Sn1 Zr8 (I4/mmm, No. 139) / DFT (r2SCAN) / cell volume per atom: 22.9 A^3/atom
C8 Mg4 Ta5 (Immm, No. 71) / DFT (r2SCAN) (remark: the magnetic order is undecided) / highest magnetic moment on any atom: 0.03 μB / J_s: 0.04 T / unsigned degree of spin polarisation at E_F: 21 %
Cu2 Ga9 Ir4 (R3, No. 146) / DFT (r2SCAN) / computed energy gap: 0.00 eV
Sr15LaAcHf15O48 (P1) / r2SCAN0 / E_f: -3.66 eV/atom
K2SnSe3 (Pnma) / DFT (r2SCAN) / net spin moment: 0.00 Bohr magnetons per atom
hexagonal diamond Si (P63/mmc) / a search for surface states (r2SCAN) (remark: may differ on a face or cut of like energy) / computed energy range of the band gap covered by surface states: 0.60 eV
Mn1 Ni3 O4 (I4/mmm, No. 139) / r2SCAN+U / cell volume per atom: 9.6 A^3/atom
Ba25 Cs2 O28 Ti2 (P4mm, No. 99) / r2SCAN+rVV10 / E_f: -2.78 eV/atom